Calculated properties

According to transition-state theory on HSE06-D3(BJ)//r2SCAN+rVV10, the reaction O-H* + Ru(acac)3 → O-Ru(acac)2* + Hacac (Ru(acac)3 = tris(acetylacetonato)ruthenium) at a full inhibitor layer of bis(dimethylamino)dimethylsilane (bound by SiMe2(NMe2)2 + H* → SiC4H12N* + C2H7N; 2.1 per nm²), less one molecule per cell, on a-SiO2 with an OH site density of 4.1 sites/nm² (1.45 nm² cell, gas at 10 Pa) (remark: not checked against measurements; one patch of a glass that a learned potential made; the reference layer relaxed to a lower form; the slab has a lower form; with estimated vibrations) has a log10 of the rate constant of desorption of the gaseous product in s⁻¹ (250 °C) of 9.4.

At the transition-state theory on rev-vdW-DF2//r2SCAN+rVV10 level, HfCl4 adsorbed on a full inhibitor layer of butylsilane (bound by SiH3(nBu) → SiC4H11* + ½ H2; 4.7 per nm²), less one molecule per cell, on W (110), bare (1.48 nm² cell) (remark: not checked against measurements; the reference layer relaxed to a lower form; with estimated vibrations) shows a Arrhenius activation energy of molecular desorption (250 °C) of 0.45 eV, a log10 of the rate constant of molecular desorption in s⁻¹ (150 °C) of 11.1, a log10 of the rate constant of molecular desorption in s⁻¹ (250 °C) of 12.1 and a log10 of the rate constant of molecular desorption in s⁻¹ (350 °C) of 12.8.